DFT results

r2SCAN with HSE06 band edges gives the interface between ScSe and ZnO(10-10) (remark: this method failed its lab check) a barrier height Φ_Bn of -0.39 eV and a barrier height Φ_Bp of 2.89 eV. r2SCAN with hybrid band edges gives amorphous Sc0.9La0.1O0.91N0.39 on GaN (remark: a learned potential made the glass; this method failed a lab check: barrier for electrons) a CBO (insulator relative to the semiconductor) of 1.074 eV. r2SCAN with HSE06 band edges predicts that the interface between TiTe and 3C-SiC(001) (remark: this method failed its lab check) has a barrier height Φ_Bn of 0.36 eV and a barrier height Φ_Bp of 1.86 eV. r2SCAN+rVV10 with HSE06 band edges predicts that a cubic RuAl(110)/orthorhombic Ca2SnO4(010) stack (remark: this method failed a lab check: a barrier's change between two metals on one substrate) has a barrier height Φ_Bn of 0.67 eV and a barrier height Φ_Bp of 3.80 eV. r2SCAN with hybrid band edges gives amorphous Al0.5Si0.5N1.17 on monolayer WSe2 (remark: a learned potential made the glass; this method failed its lab check) a CBO (insulator relative to the semiconductor) of 1.005 eV and a VBO (semiconductor relative to the insulator) of 1.495 eV. r2SCAN+rVV10 with HSE06 band edges gives a cubic PtAl(100)/cubic GeTe(100) stack (remark: this method failed a lab check: a barrier's change between two metals on one substrate) a barrier height Φ_Bn of 0.38 eV and a barrier height Φ_Bp of -0.10 eV. r2SCAN+rVV10 with HSE06 band edges gives a tetragonal TaP(101)/cubic RbCaF3(100) stack (remark: this method failed a lab check: a barrier's change between two metals on one substrate) a barrier height Φ_Bn of 2.67 eV and a barrier height Φ_Bp of 6.05 eV. r2SCAN with HSE06 band edges gives the interface between CoSi2 and Si(001), with In segregation (remark: this method failed its lab check) a barrier height Φ_Bn of 0.68 eV and a barrier height Φ_Bp of 0.43 eV. r2SCAN with HSE06 band edges predicts that the interface between Hf3Rh5 and AlGaAs2(001) (remark: this method failed its lab check) has a barrier height Φ_Bn of 0.92 eV and a barrier height Φ_Bp of 0.82 eV. r2SCAN with hybrid band edges gives amorphous Y0.7Si0.3O1.65/GaN (remark: a learned potential made the glass; this method failed a lab check: barrier for electrons) a CBO (insulator relative to the semiconductor) of 2.27 eV. r2SCAN+rVV10 with HSE06 band edges gives Cr(110) deposited on bismite-structured Bi2O3(010) (remark: the interface didn't stay intact) a barrier height Φ_Bn of 1.04 eV. r2SCAN+rVV10 with HSE06 band edges gives Pm-3m LaB6(111) on P63/m Si3N4(10-10) (remark: this method failed a lab check: a barrier's change between two metals on one substrate) a barrier height Φ_Bn of 3.56 eV and a barrier height Φ_Bp of 2.24 eV.